compound  space group  system  functional  remark  result
CaLaNi4Ge2  P-6m2, #187  neutral La interstitial (La_i), 32 atoms per supercell  HISS  -  mean density of states in a window of roughly ±0.4 eV centred on EF 0.485 states/eV per atom
CrZn6  I4/mmm, #139  Zn-site Al (Al_Zn) (site 1 of 2), substituted fraction x = 1/24  SevenNet-0 (machine-learned potential)  -  substitution energy E_sub -0.2 eV
Co2Pd3Ni2  R3m, #160  -  PBEsol+DMFT  -  long-time d-shell moment in the paramagnet (maximum over sites) 1.842 Bohr magnetons; max. d-shell μ_inst 1.984 Bohr magnetons
Ta5Mo2  -  (0001) film, about 13 Å thick ({111} on the underlying cubic axes)  DFT-r2SCAN  -  mean density of states in a window of roughly ±0.2 eV centred on EF 1.107 states/eV per atom
BiTeCl  P63mc  sheet, 1 layer  rev-vdW-DF2  doubtful  conduction band minimum below the vacuum level 4.2 eV
Hf3PTe3  P2_1/m, #11  neutral Te interstitial (Te_i), 28 atoms per supercell  DFT-r2SCAN  -  largest displacement of a host atom 2.470 Å
FeTaTe3  P2_1/m, #11  -  HSE06+D3(BJ)  -  mean density of states in a window of roughly ±0.2 eV centred on EF 0.301 states/eV per atom; near-EF spin polarization -36.15 %; maximum spin magnetic moment on a single atom 2.925 Bohr magnetons
Ag3TaSe2Te2  Cmm2, #35  neutral Ta interstitial (Ta_i), 32 atoms per supercell  DFT-PBEsol  -  largest displacement of a host atom 0.662 Å
magnesium metasilicate post-perovskite  Cmcm, #63  Si-site Ag (Ag_Si), substituted fraction x = 1/6  DFT-HSE06  doubtful: it includes the strain energy of another functional's geometry  substitution energy E_sub 11.5 eV
Y2MnAuC  P4/mmm, #123  -  DFT-HSE06  -  maximum spin magnetic moment on a single atom 3.497 Bohr magnetons
Si4C3Ge  Pmn2_1, #31  neutral vacancy on the Ge sublattice (V_Ge), 32-atom supercell, referenced to the pure elements  optB88-vdW  doubtful: it includes the strain energy of another functional's geometry  ΔEf -0.2 eV
CrRu2Zn  P4/mmm, #123  Zn-site Mg (Mg_Zn), doped with 12.5% magnesium  DFT-PBEsol  doubtful  total spin magnetic moment of the cell 2.756 Bohr magnetons